* ScAl(BO3)2 (space group R-3, rhombohedral): r²SCAN rms displacement along one axis at 0 K (Sc) 0.041 Å, rms displacement along one axis at 0 K (Al) 0.043 Å, rms displacement along one axis at 0 K (B) 0.050 Å, rms displacement along one axis at 0 K (O) 0.051 Å
* La7Pd3 (space group P63mc): r²SCAN rms displacement along one axis at 0 K (La) 0.044 Å, rms displacement along one axis at 0 K (Pd) 0.048 Å